rev-vdW-DF2 on r2SCAN+rVV10 geometries predicts that the system of one H atom and an unsupported 1H-WS2 monolayer with one vacant S site in its upper face (remark: barely checked against measurements) has an energy relative to an adatom on the pristine sheet (at its deepest site) of -1.94 eV.